Computed values

According to r²SCAN, an O atom (bonded to 1 In, 1 Ga and 1 Zn; 3.94 Å from the defect) at interstitial H (charge +1; as a hydroxyl; nearest metals Ga at 2.3 Å, Zn at 2.5 Å, In at 2.6 Å, Ga at 2.8 Å and Zn at 3.4 Å) in reduced-density amorphous InGaZnO4 (ρ = 5.24 g cm⁻³) (remark: such values missed their lab check; a learned potential made the glass; includes a lasting rearrangement of the glass) has a ¹⁷O quadrupole coupling C_Q (eQV_zz/h) of 5.25 MHz and an asymmetry parameter of the nuclear quadrupole interaction of 0.47.